Calculations on PbSnSeTe (#123) with AM05 yield an atomic volume of 30 Å³/atom.